First-principles data

the gas-phase reaction RhF → Rh + F / PBE0-D3(BJ) (remark: not checked against measurements; spin-orbit coupling is treated only roughly; a ground state's spin is unsure) / bond dissociation enthalpy, ΔH_298 405.8 kJ mol⁻¹ / ΔS of reaction at T = 298 K and p = 1 bar 100 J/(mol K)
monoclinic HfO2 (P2_1/c), Rh(Hf) center, net spin 1 μB at charge -2 and 0 μB at charge -3, in a metastable form at charge -3 / HISS (remark: a lower electronic state was found; one vibration describes it poorly; the host also self-traps holes; such barriers missed their lab check, and real ones can be far lower) / Marcus-theory energy barrier to hole capture, initial charge -3 1.73 eV
amorphous Ta2O5 with 4.7 OH groups/nm², surface Ta atom (bonded to 5 O; 3.6 Å below the surface's top heavy atom; one of 4 alike) / HSE06 ΔSCF on r²SCAN+rVV10 geometries (remark: its lab check passed, but had no case like this; one small patch, and a learned potential made the glass; the surface is metastable, as it has a lower form; less sure for a transition metal in a compound) / Ta 4f7/2 CLS relative to the substrate component -0.17 eV
gaseous Ge(EtCp)2 / PBE0-D3(BJ) / shortest Ge-C distance, centre to ligand 2.330 Å / longest Ge-C bond length, centre to ligand 2.759 Å / q(Ge) of the central atom, IAO 0.57 e / Bader charge of the central Ge atom 0.89 e
β-Si3N4, Sc(Si) center / DFT-HSE06 (remark: a charge may not be stable; the carriers may be the host's own; a further charge may be stable; not checked against measurements) / q_min (lowest stable charge state) -3 e
Cu in place of one Ir atom 4.4 Å below the Al/Ir-terminated IrAl(110) surface / r²SCAN+rVV10 on rescaled rev-vdW-DF2 geometries (remark: the same calculation in rev-vdW-DF2 missed its lab check on pure metals) / formation energy of substitutional Cu on the Ir site (referenced to the elemental solids) 1.68 eV
amorphous InGaZnO4 of low density (5.53 g/cm³), O atom (bonded to 1 In, 1 Ga and 1 Zn; 3.04 Å from the defect) at an O vacancy holding two H (charge +2; as one H on metal and a hydroxyl; the missing O was bonded to 2 In and 1 Zn; nearest metals In at 2.1 Å, In at 2.1 Å, Zn at 2.6 Å, Zn at 3.6 Å and Zn at 3.6 Å) / DFT-r2SCAN (remark: such values missed their lab check; a learned potential made the glass) / ¹⁷O quadrupole coupling constant (C_Q) 5.70 MHz / asymmetry parameter η of the electric field gradient tensor 0.48
4H-SiC, As(Si)–N(i) complex, 4H polytype, charge +1, spin 1/2, on the quasi-cubic site of Si, about C1 symmetry, nucleus: Si with 4 C at 1.80 to 1.88 Å, 1.8 Å from the atom with the most spin / DD-PBE0 on HSE06 geometries / Voronoi spin population of the atom 0.007 electrons
Si(100)-2×1 surface saturated with H–Si–Si–NH2 dimers, all oriented the same way within a row, C atom (in CO; bonded to O, and to N and Si of the surface) of reacted CO (turned into CH2NO (with NH2 from the slab, on Si)), coverage 0.85 per nm² / r²SCAN on r²SCAN+rVV10 geometries (remark: other products may be lower) / Bader effective charge of carbon in the ground state 0.91 e
m-Hf0.5Zr0.5O2 (010) slab in vacuum (P21/c, 6 cation layers), Hf and Zr in alternate planes, with 2 HF taken up on each face per 27 Å² cell / one-shot HSE06 on r²SCAN+rVV10 orbitals and geometries (remark: not checked against measurements) / specific surface energy (mean of both faces, relative to the crystal and free HF at 0 K) -0.83 J/m² / relative energy (references: bulk monoclinic P21/c and free HF, 0 K) -230.3 meV per cation / binding energy per adsorbed HF relative to the pristine film (negative for favorable binding) -1.815 eV
F atom transfer from adsorbed WOF to the Si-terminated (112) surface of tetragonal WSi2, leaving WO* / r²SCAN+rVV10//rev-vdW-DF2 (remark: this method puts whole depositions too far uphill) / reaction energy E_rxn, non-interacting separate adsorbates -0.30 eV
interstitial H atom near the interface of a HfO2 layer on Si(001), 0.3 Å into the Si from interface 1, the upper (001) face of Si against HfO2, bonded to 1 O at charge +1, bonded to 2 Hf at charge -1 / TASK (remark: one site in one model; one charge is only metastable; a lower state of another sort isn't counted; its depth differs with its charge; the same calculation in HSE06 missed its lab check) / (+1/0) charge transition level above the Si VBM 2.82 eV / (0/-1) charge transition level above the Si VBM -0.49 eV
gaseous C4H2, name: butadiyne / ωB97M-V//ωB97X-D3(BJ) (remark: the ion is at best metastable) / C 2p weight in the excess-electron MO of the relaxed anion 83 % / C 2s weight in the excess-electron MO of the relaxed anion 7 % / H 1s weight in the excess-electron MO of the relaxed anion 6 % / portion of the geometry-optimised anion's extra-electron orbital falling outside the shells occupied in the free atoms 4 % / rms radius of the added electron's orbital at the anion equilibrium geometry 2.3 Å
[SnF3(H2O)3]⁺(aq) + F⁻(aq) ⇌ [SnF4(H2O)2](aq) + H2O / DLPNO-CCSD(T)/CBS//B3LYP-D4 plus ωB97M-V/SMD solvation with no outer waters (remark: the same calculation in ωB97M-V/SMD missed its lab check; the method's mean absolute error on like measurements is 9.5 log units) / log K for binding at 25 °C 26.2
WCl5 adsorbed on hydroxylated anatase TiO2(001), with 4.7 terminal OH per nm², coverage 0.78 per nm², intact / HSE06-D3//r²SCAN+rVV10 (remark: not checked against measurements; the real surface's reconstruction is left out; a bond of the surface opens) / adsorption energy (negative if bound) -2.32 eV
cobalt adatom on iridium (100) / DFT-PBEsol (remark: the same calculation in r2SCAN+rVV10 missed its lab check on metal adatoms) / E_ads (vs. isolated atom, negative = bound) -5.568 eV
SiO2(101) (α-cristobalite, single SiOH: 4.9 nm⁻²), Hf atom (in C12H15HfO; bonded to O and 10 C, and to O of the surface) of the adsorbed product of the step O-Hf(MeCp)2(OMe)* + H2O → O-Hf(MeCp)2(OH)* + MeOH (earlier: Hf(MeCp)2Me(OMe) binds at O-H and loses Me as CH4), coverage 0.61 per nm² / PBEsol ΔSCF on r²SCAN+rVV10 geometries (remark: its lab check passed, but had no case like this; its calibration, in a metal, may not carry over; the product may have lower forms; less sure for a transition metal in a compound) / Hf 4f7/2 binding energy (referenced to the vacuum level of the adsorbate-free surface, calibrated to one measured line) 21.67 eV
clean AlN(10-10), etch step *NH2 + *NH → *N + NH3(g) (NH3 forming from NH2 and a neighbouring NH; once the site has reacted with 3 HF), 0.93 nm² cell / ωB97M-V//r²SCAN+rVV10 (remark: not checked against measurements; other bonds change too; the initial surface may have a lower form) / ΔE to separated products, best site found 2.68 eV
m-ZrO2 (010) slab in vacuum (P21/c, 6 cation layers), with 3 H2O taken up on each face per 27 Å² cell / r²SCAN+rVV10 (remark: not checked against measurements) / relative energy (references: bulk monoclinic P21/c and free H2O, 0 K) -161.7 meV per cation
GaN(10-10) surface without adsorbates, reaction SiH4(g) → SiH3* + H* (dissociative adsorption; SiH3 goes to the N atom and H to the Ga atom) at two bonded surface atoms (bare Ga and bare N), 1.32 nm² cell / RPBE//r²SCAN+rVV10 (remark: r2SCAN+rVV10 missed its lab check on barriers) / surface reaction barrier from the adsorbed reactant, E_act 0.26 eV / apparent activation energy (TS relative to the separated reactants) 0.31 eV / ΔE‡_rev 1.92 eV / energetic span of the reaction path (largest rise from any state to a later one) 0.31 eV
CH3C/Al3Ti(110) (Al-terminated) / RPBE//rev-vdW-DF2 (remark: the same calculation in rev-vdW-DF2 missed its lab check) / formation energy ΔEf with respect to gaseous CH4 and H2 2.59 eV
free pair of neutral gold and thallium atoms, lowest electronic state found, relative to the separate atoms / scalar-relativistic CCSD(T) (remark: not checked against measurements; lacks spin-orbit coupling, which matters here) / interatomic potential energy U(r) at r = 2 Å 2.051 eV / interatomic potential energy U(r) at r = 2.2 Å -1.318 eV / interatomic potential energy U(r) at r = 2.4 Å -2.591 eV
a-InGaZnO (In:Ga:Zn = 1:4:1), Ga atom (neighbours O at 1.81, 1.88, 1.90 and 1.95 Å; nearest metal Ga at 2.75 Å; 2.08 Å from the defect) at an O vacancy (charge +1; the missing O was bonded to 3 Ga; nearest metals Ga at 1.7 Å, Ga at 2.0 Å, Ga at 2.1 Å, Ga at 2.8 Å and Ga at 3.4 Å) / HSE06 on r²SCAN geometries (remark: not checked against measurements; a learned potential made the glass; this method's Ga and In couplings were 30 to 70% too small in two measured radicals; the isotropic part lacks core polarization; this form is never the stable one in HSE06) / Fermi contact term of the ⁶⁹Ga nucleus 75.3 MHz / ⁶⁹Ga principal hyperfine coupling (smallest in magnitude) 67.6 MHz / principal ⁶⁹Ga HFCC (middle in magnitude) 69.6 MHz / largest-magnitude principal component of the gallium-69 hyperfine interaction 88.8 MHz
B19 MoIr (Pmma), (110) top surface, current along [001], single crystal with fully diffuse surfaces / r²SCAN + a Boltzmann size-effect model (remark: not checked against measurements; its bulk resistivity comes from a calculation that missed its lab check; the phonons aren't converged) / thin-film resistivity at 295 K and 5 nm thickness 19.6 μΩ·cm / thin-film resistivity at 295 K and 10 nm thickness 15.4 μΩ·cm / thin-film resistivity at 295 K and 20 nm thickness 13.3 μΩ·cm